PtBi2Se [R-3m], (11-20) surface plane, film 7.9 angstroms in thickness
functional: HISS
vacuum work function: 4.44 eV

VIr3 [Pm-3m], Pt on the Ir site, 1 out of 24
functional: HSE06 hybrid DFT
substitutional energy: 0.19 eV